Q: What does PBEsol+SOC give for rock-salt AmP(001) surface (film thickness 8.4 Å)?
A: The density of states within about 0.2 eV of the Fermi energy is 2.073 states/eV per atom, the max. atomic spin moment m$_{s}$ is 5.758 μ_B and the max. abs. orbital moment on a single atom is 1.104 μ_B.